Calculated properties

[r²SCAN] CaHf(PO4)2 [P-3m1]: energy above hull = 76 meV/atom, cohesive energy = 6.17 eV/atom, density = 4.32 g/cm³, formation energy with spin-orbit coupling = -3.008 eV/atom
[r²SCAN] ScRuRhGa [#216]: volume = 15 Å³/atom
[HSE06] Rb2ZnNp2S6 [#12]: calculated band gap = 2.5 eV
[r²SCAN] LaHfNi2 [#123]: states at the Fermi level = 0.83 per eV per atom
[r2SCAN + SOC] NaSrAuSe2 [P2/c]: r2SCAN gap with the coupling = 2.36 eV
[r2SCAN+rVV10] RbCuIrCl6 [#5]: effective density of valence states at 300 K = 2.9e+20 per cm³, distance to the next valence band of its spin = 0.12 eV, distance to the valence top of the other spin = 0.11 eV
[r2SCAN+rVV10] C4H6N6O5 [P21]: calculated band gap = 2.4 eV
[r²SCAN] TaVCo [Amm2]: states at the Fermi level = 0.87 per eV per atom